Mg at the Σ11 (332)[1-10] symmetric tilt grain boundary in fcc Cu, one solute atom per 1.20 nm² by r2SCAN (remark: this method missed its lab check) => segregation energy from a substitutional site in bulk Cu (negative if bound) (most stable site) -0.48 eV